First-principles data

Calculations on an atomically thin sheet of rhombohedral magnesium telluride (space group R-3m) (2-layer slab) with HSE06+D3 yield a VBM depth below vacuum of 6.29 eV.